DFT results

We ran r2SCAN+rVV10 on a substrate-free HfO2 film with a thickness of 6 cation layers, cut parallel to the (100) plane of the polar Pca21 crystal (polar axis [001], Cl-substituted surfaces, 1 O per 25 Å² on each face exchanged for 2 Cl apiece) (remark: not checked against measurements) and found that its ⟨d_bond⟩ in cation layer 1 from the surface (both faces averaged) is 2.144 angstrom, its ⟨d_bond⟩ in cation layer 2 from the surface (both faces averaged) is 2.135 angstrom and its ⟨d_bond⟩ in cation layer 3 from the surface (both faces averaged) is 2.132 angstrom.

When a free-standing (100) film of 6 cation layers cut from polar orthorhombic (Pca21) ZrO2 (polar axis c, 2×1 cell, bare) is calculated with r2SCAN+rVV10 (remark: not checked against measurements), the ⟨d_bond⟩ in cation layer 1 from the surface (both faces averaged) is 2.056 angstrom, the ⟨d_bond⟩ in cation layer 2 from the surface (both faces averaged) is 2.119 angstrom and the ⟨d_bond⟩ in cation layer 3 from the surface (both faces averaged) is 2.133 angstrom.

When an M-phase (P21/c) Hf0.5Zr0.5O2 (001) film with 6 layers of metal ions and vacuum on both sides (ordering: alternating Hf/Zr planes, biaxial strain: -1.5%, adsorbates: none) is calculated with r2SCAN+rVV10 (remark: not checked against measurements), the mean bond length in cation plane 1 from the higher-E_vac surface is 2.050 angstrom, the mean bond length in cation plane 2 from the higher-E_vac surface is 2.110 angstrom, the mean bond length in cation plane 3 from the higher-E_vac surface is 2.116 angstrom, the mean bond length in cation plane 4 from the higher-E_vac surface is 2.116 angstrom, the mean bond length in cation plane 5 from the higher-E_vac surface is 2.108 angstrom and the mean bond length in cation plane 6 from the higher-E_vac surface is 2.051 angstrom.